| Crystal | Symmetry | System | Functional | Average DOS within approximately ±0.2 eV of the Fermi level [states/eV per atom] |
|---|---|---|---|---|
| cesium silver indium chloride | P4/mmm, no. 123 | with the lattice vectors of Cs2AgGaCl6 | PBEsol | 0.099 |